Calculated properties

When the (102) surface of Ta3Ru (P4/mmm) is calculated with DFT (r2SCAN), the surface energy is 2.7 J/m2.